Simulation summary

According to r2SCAN+rVV10, zinc blende Zn0.67Mg0.33O with S on 8.33% of the anion sites (stress-free, one quasi-random Zn32Mg16O44S4 cell) has an effective coordination number of sulfur of 4.0 and a mean bond distance of S to its bonded neighbours of 2.261 angstrom.